Computed values

| Crystal | Space group | System | Method | Surface formation energy [J/m2] |
|---|---|---|---|---|
| Ga2Ca3P4 | C2/c | (010) surface plane | r2SCAN | 0.70 |